Simulation summary

Pd6As2Se11 (P1) | r2SCAN | density 5.60 g/cm³ | cohesive energy 3.35 eV/atom
iron(III) tantalate (P2/c) | r²SCAN+U | density 6.72 g/cm³ | energy above competing phases 22 meV/atom
Na2LiIn2Bi3 (Cmcm) | r²SCAN+rVV10 | density 6.28 g/cm³ | cohesive energy 2.42 eV/atom | states at Fermi level 0.061 per eV per atom
Ag3VO4 (C2/c) | PBE | density 5.92 g/cm³ | energy above competing phases -24 meV/atom | cohesive energy 4.30 eV/atom
Th<sub>3</sub>Ir<sub>2</sub>AuGa<sub>3</sub> (P-62m) | r2SCAN | density 12.95 g/cm³ | energy above competing phases 0 meV/atom | cohesive energy 5.80 eV/atom | states at Fermi level 0.28 per eV per atom
crednerite CuMnO<sub>2</sub> | r2SCAN | density 5.46 g/cm³ | energy above competing phases -14 meV/atom | cohesive energy 4.72 eV/atom; vs experiment: density = 5.3 g/cm³ (crednerite)
MnGa2S4 (I-4) | PBE | density 3.43 g/cm³ | energy above competing phases -1 meV/atom | cohesive energy 3.72 eV/atom; vs experiment: MnGa2S4 (α, C2/c): density = 3.6 g/cm³ (X-ray density)
NaLaFe<sub>4</sub>P<sub>4</sub> (P4/mmm), treated as non-magnetic | r²SCAN+rVV10 | density 5.80 g/cm³ | cohesive energy 4.56 eV/atom | states at Fermi level 0.45 per eV per atom
ZrTiZn4 (F-43m) | r2SCAN | density 7.07 g/cm³ | energy above competing phases -5 meV/atom | cohesive energy 3.05 eV/atom | states at Fermi level 0.37 per eV per atom
lithium aluminium hydride (Pnc2) | r2SCAN | density 1.26 g/cm³ | cohesive energy 2.64 eV/atom; vs experiment: LiAlH4 (P21/c): density = 0.917 g/cm³ (relative density), cohesive energy = 1472.7 kJ/mol (standard enthalpy of atomisation at 298 K)
WFeB (P-62m) | PBE | density 13.21 g/cm³ | energy above competing phases 17 meV/atom | cohesive energy 6.88 eV/atom | states at Fermi level 0.44 per eV per atom
Fe8Ru3Ir5 (Pm-3m) | r2SCAN | density 13.38 g/cm³ | energy above competing phases 31 meV/atom | cohesive energy 5.86 eV/atom | states at Fermi level 0.26 per eV per atom
ThSiS (I4/mmm) | r2SCAN | density 7.37 g/cm³ | energy above competing phases -32 meV/atom | cohesive energy 6.02 eV/atom | states at Fermi level 0.16 per eV per atom; vs experiment: ThSiS (tetragonal, P4/nmm): density = 7.42 g/cm³ (powder, calculated from X-ray cell)
RbSbSe2 (C2/c) | r²SCAN+rVV10 | density 4.28 g/cm³ | energy above competing phases 20 meV/atom | cohesive energy 3.06 eV/atom
Na3LaBr6 (R3) | r²SCAN+rVV10 | density 3.63 g/cm³ | energy above competing phases 49 meV/atom | cohesive energy 3.60 eV/atom
BaFeH<sub>8</sub> (Amm2) | r2SCAN | density 3.39 g/cm³ | energy above competing phases 60 meV/atom | cohesive energy 2.72 eV/atom
LaTeBr (P2<sub>1</sub>/c) | PBE | density 5.11 g/cm³ | energy above competing phases 31 meV/atom | cohesive energy 4.44 eV/atom
Na<sub>2</sub>Ni<sub>2</sub>TiO<sub>5</sub> (P-1) | r²SCAN+U | density 4.77 g/cm³ | energy above competing phases 82 meV/atom
CeRuZn (Pnma) | r2SCAN | density 9.05 g/cm³ | energy above competing phases 77 meV/atom | cohesive energy 4.33 eV/atom | states at Fermi level 0.57 per eV per atom
NpPd<sub>2</sub>Ge<sub>2</sub> (I4/mmm) | PBE | density 10.56 g/cm³ | energy above competing phases -17 meV/atom | cohesive energy 4.47 eV/atom | states at Fermi level 1.08 per eV per atom
Ti<sub>3</sub>Sb (Fm-3m) | PBE | density 6.26 g/cm³ | cohesive energy 4.85 eV/atom | states at Fermi level 1.54 per eV per atom
MoNTe (P4/nmm) | r²SCAN+rVV10 | density 7.37 g/cm³ | energy above competing phases 264 meV/atom | cohesive energy 4.63 eV/atom | states at Fermi level 0.40 per eV per atom
Ca<sub>2</sub>Pt<sub>9</sub>Cu<sub>2</sub>B<sub>4</sub> (P6/mmm) | PBE | density 12.03 g/cm³ | energy above competing phases 44 meV/atom | cohesive energy 5.50 eV/atom | states at Fermi level 0.29 per eV per atom
Lu<sub>13</sub>Ni<sub>2</sub>Al<sub>4</sub> (Immm), treated as non-magnetic | r2SCAN | density 8.81 g/cm³ | cohesive energy 4.34 eV/atom | states at Fermi level 0.911 per eV per atom